Simulation summary

crystal	symmetry	system	theory	remark	result
hafnon (hafnium(IV) silicate)	-	diffusion of interstitial fluorine, path: the lowest for long-range travel along one line, charge +1	r2SCAN meta-GGA	a rival form or path lies close; not checked against measurements	volume of migration, defined as +∂Em/∂p -4.2 Å³; ∂Em/∂ε_biax in the (001) plane, tensile strain positive 33 meV/%; min. dE_m/dε over orientations (uniaxial stress ∥ [100], tensile ε > 0) -26 meV/%; maximum strain derivative of the migration barrier over orientations, uniaxial stress along [100] (tensile strain positive) 57 meV/%
hydroxylated anatase TiO2(001), with 4.7 terminal OH per nm², after adsorbing 1.6 HCl per nm²	-	reaction HCl(g) → HCl(surface, split or whole), 1.28 nm² cell	rev-vdW-DF2//r2SCAN+rVV10	not checked against measurements	cumulative average reaction energy up to this coverage, starting from zero -0.92 eV; mean reaction energy between 0.8 nm⁻² and this coverage -0.98 eV
InGaZnO4 (amorphous, low density, 5.53 g/cm³)	-	H atom (neighbours Zn at 1.65 Å (which has 3 O), Zn at 1.72 Å (3 O); nearest O at 2.73 and 2.78 Å) at interstitial H (charge -1; as H on metal; nearest metals Zn at 1.7 Å, Zn at 1.7 Å, Ga at 3.3 Å, Zn at 3.5 Å and In at 3.7 Å)	r2SCAN meta-GGA	such values missed their lab check, which had only other elements; a learned potential made the glass; usually not the lowest form at this charge	²H quadrupolar coupling constant (C_Q) 0.057 MHz; ηQ 0.46
amorphous Ga-Zn-O with Ga:Zn = 2:1	-	O atom (bonded to 2 Ga and 1 Zn; 2.45 Å from the defect) at an O vacancy holding one H (charge -1; as H on metal; the missing O was bonded to 2 Ga and 2 Zn; nearest metals Ga at 1.1 Å, Ga at 1.7 Å, Zn at 2.5 Å, Ga at 3.2 Å and Zn at 3.4 Å)	r2SCAN meta-GGA	not checked against measurements; a learned potential made the glass; metals trap two of the electrons, and in HSE06 such forms are almost never as stable as charge +1; includes a lasting rearrangement of the glass; without the cell's charged background, about 0.2 eV higher per unit of positive charge; with the core hole its sign may differ	initial-state oxygen 1s core-electron binding energy minus its mean value in the film without defects -0.12 eV; O 1s binding energy shift without final-state effects, relative to the same atom in the absence of the defect -0.28 eV
dehydrated a-SiO2 surface carrying free OH groups (1.4 per nm²) alongside strained, exposed Si atoms	-	Cl atom (in C3H7Cl2Si; bonded to Si; accepting an H bond from O; one of 2 alike) of reacted Si(nPr)Cl3 (split into C3H7Cl2Si (on O) and Cl (on Si)), coverage 0.69 × 10¹⁴ cm⁻²	r2SCAN on r2SCAN+rVV10 geometries	one small patch, and a learned potential made the glass; the surface is metastable, as it has a lower form; other products may be lower	ground-state partial charge on Cl from Bader analysis -0.75 e; Bader charge of Cl with the core hole (hole charge included) 0.03 e; Bader electrons gained by the adsorbate upon core-hole creation (overestimates the charge transfer) 0.10
gaseous AsH(NCO)	-	name: hydrido(isocyanato)arsenic	ωB97M-V//ωB97X-D3(BJ)	not checked against measurements	adiabatic ionisation energy 8.51 eV
the reaction AlBr2I* → AlBrI* + Br* on Al-terminated Al3Ta(110)	-	-	harmonic transition-state theory on rev-vdW-DF2	this method missed its lab check on barriers	log10(kf/s⁻¹) at 200 °C 8.3; log10(kf/s⁻¹) at 300 °C 9.1; log10(kf/s⁻¹) at 400 °C 9.6; log10(k_rev/s⁻¹) at 300 °C, per site at unit coverages 11.6; log10 of the probability of reaction per surface impingement from the gas at 300 °C 0.0
ZrN/o-Hf0.5Zr0.5O2/ZrN stack in short circuit ((001)-oriented Pca2_1 film, Zr-terminated (111) electrodes)	-	8 cation planes thick, ordered alloy, rock-salt ZrN strained to fit the film, abrupt single-domain model, polarization counted from cubic fluorite, at the interface that the polarization points toward	r2SCAN+rVV10	not checked against measurements; the electrode is strained by up to 6.7%; the film reconstructed here	areal density of Hf(film)–Zr(electrode) contacts 15.1 per nm²; min. contact length (film Hf to electrode Zr) 3.02 Å; mean contact distance between the film's hafnium and the electrode's zirconium atoms 3.56 Å
Ge(111) with a single hydrogen atom chemisorbed on each first-layer germanium atom	-	etch step (*Ge)SiI3 + HF(g) + H2O(g) → *GeH + H2O(g) + SiI3F(g) (HF breaking the last Si-Ge back bond, with H2O as the proton's relay), cell area 1.25 nm²	HSE06-D3(BJ)//r2SCAN+rVV10 with a ωB97M-V cluster correction	not checked against measurements	simultaneous adsorption energy of both reactant molecules (below zero when bound) -0.73 eV; overall reaction energy (isolated reactants to isolated products) -0.38 eV; E(adsorbed products) − E(separated reactants) -1.07 eV; total desorption energy of the two gaseous products 0.69 eV
cation–anion codoped Pca2₁ ZrO2 (Gd on 6.25% of cation sites, F on 3.12% of anion sites)	-	cell and ions relaxed to zero stress, single Zr30Gd2O62F2 SQS cell	HSE06 hybrid DFT	not checked against measurements; 4f levels left out	calculated E_gap (counting any defect levels) 5.58 eV
Rh(acetylacetonato)2 on (111)-oriented Rh with predeposited Si at an areal density of 15.9 atoms/nm²	-	1.57 nm² cell, acac: acetylacetonate	optB88-vdW//rev-vdW-DF2	the same calculation in rev-vdW-DF2 missed its lab check on clean surfaces	formation energy (reference phases: Rh(s), CH4(g), H2O(g), H2(g)) 7.83 eV
monoclinic AlCu	C2/m, no. 12	(201) facet, outer planes as cut: Al/Al/AlCu/Cu3 at depths of 0.0/0.7/0.8/1.5 Å, axes: 12.1 × 4.1 × 6.9 Å	rev-vdW-DF2	not checked against measurements	workfunction 4.60 eV
single gas-phase pair of neutral Ne and Tc atoms	-	lowest state found, head-on (180° c.m. scattering), c.m. energies	scalar-relativistic CCSD(T)	not checked against measurements	minimum interatomic separation R_min in a collision at 1 eV 2.129 Å; minimum interatomic separation R_min in a collision at 3 eV 1.792 Å; minimum interatomic separation R_min in a collision at 10 eV 1.471 Å; minimum interatomic separation R_min in a collision at 30 eV 1.205 Å; minimum interatomic separation R_min in a collision at 100 eV 0.910 Å; minimum interatomic separation R_min in a collision at 300 eV 0.680 Å
elemental silicon (Si)	-	Os_i center, most stable geometry for each charge state	HSE06 hybrid DFT	-	(+1/0) charge transition level above the VBM at -1.5% hydrostatic volume change 0.349 eV; (+1/0) charge transition level above the VBM at +1.5% hydrostatic volume change 0.360 eV; Ev-referenced +1/0 charge-state transition energy at -2% biaxial strain in the (001) plane, most favourable orientation 0.311 eV; Ev-referenced +1/0 charge-state transition energy at +2% biaxial strain in the (001) plane, most favourable orientation 0.234 eV; CTL (+1/0) from the valence band edge at -1% strain, [110] uniaxial loading, most favourable orientation 0.294 eV; CTL (+1/0) from the valence band edge at +1% strain, [110] uniaxial loading, most favourable orientation 0.327 eV
reaction cyclo[CH(SiH2)CHCHCHCH]* → (Cp)* + SiH2* on Si-terminated Mo3Si(110)	-	-	rev-vdW-DF2	this method missed its lab check	forward activation barrier from the adsorbed reactant 0.28 eV
elementary step SiH2F* → SiH2* + F* on the Si-terminated (011) surface of IrSi (axes b < a < c)	-	-	optB88-vdW//rev-vdW-DF2	the same calculation in rev-vdW-DF2 missed its lab check; the saddle has no imaginary mode on a rigid slab	forward activation barrier from the adsorbed reactant 0.30 eV
tetragonal B2Nb2Os	P4/mnc, no. 128	relaxed using the r2SCAN functional	r2SCAN + Boltzmann transport with a constant mean free path	not checked against measurements	orbital contribution to the transverse MR ratio (3-axis avg., B·λ = 100 T·nm) 3.7 %; orbital contribution to the transverse MR ratio (3-axis avg., B·λ = 1000 T·nm) 91 %; ordinary (orbital) longitudinal magnetoresistance averaged over three axes at a field–mean-free-path product of 100 T nm 1.8 %; ordinary (orbital) longitudinal magnetoresistance averaged over three axes at a field–mean-free-path product of 1000 T nm 28 %
step in which adsorbed ScBr3 and adsorbed H react to give adsorbed ScBr2 and adsorbed HBr on Al/Sc-terminated Al3Sc(111)	-	-	RPBE//rev-vdW-DF2	no saddle, and the path may rise further; the top lies below the separated reactants or products	E_max(proposed path) − ΣE(separately adsorbed reactants) 2.27 eV
CHF2 + F⁻ channel of DEA to gaseous CHF3	-	-	PBE0-D3(BJ)//ωB97X-D3(BJ)	not checked against measurements	0 K thermochemical threshold energy 2.06 eV
bare RuAl(110)	-	S atom (bonded to 2 Ru and Al of the surface) of adsorbed atomic S, coverage 1.00 per nm²	PBEsol ΔSCF on r2SCAN+rVV10 geometries	not checked against measurements	ΔBE(S 2p3/2) vs. S bonded to 2 H in gas-phase H2S, after adding the work function Φ of the adsorbate-free surface -3.91 eV
polar Pca2₁ phase of Hf0.5Zr0.5O2 with 6.25 cat.% Mg and compensating vacancies on 3.12% of O sites	-	(001) film, +2% biaxial strain, one Hf15Zr15Mg2O62 SQS	r2SCAN+rVV10	-	mass density 7.675 g/cm³; effective polar phonon frequency 281 1/cm
layered hexagonal AlN alloyed with La (8.33% of the cation sublattice), flat layers imposed	-	lattice-matched in plane to wurtzite (0001), biaxially strained by +3%, one SQS supercell (Al44La4N48)	DFT-LDA	not checked against measurements	cell parameter a 3.256 Å; unit-cell dimension along the c axis 4.422 Å
amorphous In-Ga oxide (In:Ga = 3:1)	-	In atom (bonded to 5 O; 3.94 Å from the defect) at an O vacancy (charge 0; the missing O was bonded to 3 In and 1 Ga; nearest metals Ga at 1.6 Å, In at 1.9 Å, In at 2.4 Å, In at 2.5 Å and In at 3.7 Å)	LAK on r2SCAN geometries	such values missed their lab check, which had only other elements; a learned potential made the glass	¹¹⁵In quadrupolar coupling constant C_Q 337 MHz
zinc-blende GaSb	F-43m	Ge on Ga's site, charge +1, no free-carrier scattering	PBEsol (partly with r2SCAN force constants) + T-matrix and Boltzmann transport	the same calculation in r2SCAN missed its lab check on dopants that give free carriers; the defect's scattering is probably a little low; the change in the bonds probably reaches beyond the atoms calculated; the host's gap nearly or wholly closes in this functional	defect density required to reduce the lattice thermal conductivity by 10% at 300 K 1.8e+20 cm^-3